Computed values

Task: estimate the r2SCAN+U result for Mn<sub>23</sub>FeO<sub>32</sub> [No. 2].
Answer: electron m* at 21° relative to [101] 0.97 m_0, electron m* at 19° relative to [11−1] 1.5 m_0 and electron m* at 18° relative to [1−1−1] 7.0 m_0

Q: What does r2SCAN+rVV10 give for C<sub>14</sub>H<sub>10</sub>Hg<sub>2</sub>S<sub>2</sub> [No. 2]?
A: The electron m* at 8° relative to [1−11] is 0.60 m_0, the electron m* at 16° relative to [1−1−1] is 1.7 m_0 and the electron m* at 21° relative to [110] is 2.8 m_0.

Task: estimate the r2SCAN+rVV10 result for C16H16N2O4Zn [P2/c].
Answer: electron effective mass at 27° from the normal to the bc plane 2.8 m_0, effective mass of electrons along the crystallographic b axis 5.0 m_0 and electron m* at 6° relative to [10−1] 30 m_0

Q: What does r2SCAN meta-GGA give for YBi2O4Cl [P4/mmm]?
A: The m<sub>e</sub>* in the ab plane is 0.25 m_0 and the electron mass parallel to the c-axis is 0.46 m_0.

Q: What does r2SCAN+rVV10 give for Li<sub>3</sub>LaY<sub>2</sub>Te<sub>6</sub> [No. 12]?
A: The m<sub>e</sub>* (4° from c*) is 0.48 m_0 and the effective electron mass m*<sub>e</sub> (⊥ to that direction) is 0.41 m_0.

Task: estimate the r2SCAN+rVV10 result for SrYAgTe<sub>2</sub>Se [No. 63].
Answer: m<sub>e</sub>* along a 0.36 m_0, effective mass of electrons along the crystallographic b axis 0.72 m_0 and electron mass parallel to the c-axis 1.0 m_0

Q: What does r2SCAN+rVV10 give for C<sub>18</sub>H<sub>9</sub>Cl<sub>2</sub>N<sub>3</sub>O<sub>3</sub> [No. 2]?
A: The electron m* at 6° relative to the a axis is 17 m_0.

Task: estimate the r2SCAN meta-GGA result for CaAl<sub>2</sub>SiN<sub>4</sub> [No. 31].
Answer: m<sub>e</sub>* along a 0.38 m_0, electron mass parallel to the c-axis 0.46 m_0 and effective mass of electrons along the crystallographic b axis 0.51 m_0

Task: estimate the r2SCAN+U result for Ni<sub>5</sub>O<sub>8</sub> [No. 44].
Answer: effective mass of electrons along the crystallographic b axis 1.3 m_0, electron mass parallel to the c-axis 14 m_0 and m<sub>e</sub>* along a 30 m_0

Q: What does r2SCAN meta-GGA give for Na<sub>2</sub>BaMg(PO<sub>4</sub>)<sub>2</sub> [No. 147]?
A: The m<sub>e</sub>* in the ab plane is 0.48 m_0 and the electron mass parallel to the c-axis is 0.47 m_0.

Q: What does r2SCAN+rVV10 give for C<sub>9</sub>H<sub>13</sub>NO<sub>10</sub> [No. 2]?
A: The electron m* at 11° relative to [110] is 12 m_0 and the electron m* at 8° relative to [10−1] is 18 m_0.

Task: estimate the r2SCAN+U result for VOF [No. 10].
Answer: m<sub>e</sub>* (15° from c*) 1.6 m_0, effective mass of electrons along the crystallographic b axis 2.2 m_0 and electron m* at 15° relative to the a axis 9.9 m_0

Q: What does r2SCAN+rVV10 give for CsSrP [No. 129]?
A: The m<sub>e</sub>* in the ab plane is 0.43 m_0 and the electron mass parallel to the c-axis is 0.91 m_0.

Task: estimate the r2SCAN meta-GGA result for Li<sub>4</sub>TiTe<sub>3</sub>O<sub>12</sub> [No. 3].
Answer: electron m* at 8° relative to [101] 3.3 m_0 and electron m* at 9° relative to [10−1] 7.1 m_0

Task: estimate the r2SCAN+rVV10 result for Rb<sub>3</sub>Mg<sub>2</sub>SnCl<sub>9</sub> [No. 164].
Answer: m<sub>e</sub>* in the ab plane 0.40 m_0 and electron mass parallel to the c-axis 0.69 m_0

Q: What does r2SCAN+U+rVV10 give for K<sub>3</sub>Tl<sub>3</sub>MnBr<sub>8</sub> [No. 166]?
A: The m<sub>e</sub>* in the ab plane is 1.1 m_0 and the electron mass parallel to the c-axis is 0.85 m_0.

Q: What does r2SCAN+rVV10 give for Al<sub>2</sub>Te<sub>3</sub> [No. 146]?
A: The m<sub>e</sub>* in the ab plane is 0.29 m_0 and the electron mass parallel to the c-axis is 0.45 m_0.

Q: What does r2SCAN meta-GGA give for Y2CuPdO6 [P21/c]?
A: The effective mass of electrons along the crystallographic b axis is 2.2 m_0, the electron m* at 9° relative to [10−1] is 2.7 m_0 and the electron m* at 26° relative to [101] is 2.9 m_0.

Q: What does r2SCAN+U give for CsTi(SO<sub>4</sub>)<sub>2</sub> [No. 2]?
A: The electron m* at 5° relative to the a axis is 3.8 m_0 and the effective electron mass at 5° to the b* axis is 34 m_0.

Task: estimate the r2SCAN meta-GGA result for CmWN<sub>3</sub> [No. 40].
Answer: m<sub>e</sub>* along a 0.43 m_0, electron mass parallel to the c-axis 0.65 m_0 and effective mass of electrons along the crystallographic b axis 3.5 m_0

Task: estimate the r2SCAN+rVV10 result for C<sub>14</sub>H<sub>8</sub>Cl<sub>2</sub> [No. 2].
Answer: electron effective mass at 16° from the normal to the bc plane 1.7 m_0, electron m* at 8° relative to [1−11] 3.1 m_0 and electron m* at 29° relative to [011] 7.7 m_0

Task: estimate the r2SCAN+rVV10 result for C<sub>10</sub>H<sub>4</sub>I<sub>2</sub> [No. 14].
Answer: electron m* at 15° relative to [10−1] 1.1 m_0 and electron m* at 22° relative to [101] 2.7 m_0

Q: What does r2SCAN+U give for Ni2Mn3Nb(PO4)6 [P1]?
A: The electron m* at 7° relative to [10−1] is 1.1 m_0, the electron m* at 8° relative to [101] is 3.2 m_0 and the effective electron mass at 5° to the b* axis is 4.5 m_0.

Task: estimate the r2SCAN+rVV10 result for Rb<sub>4</sub>Ag<sub>2</sub>BiAs [No. 38].
Answer: m<sub>e</sub>* along a 0.23 m_0, electron mass parallel to the c-axis 0.28 m_0 and effective mass of electrons along the crystallographic b axis 0.30 m_0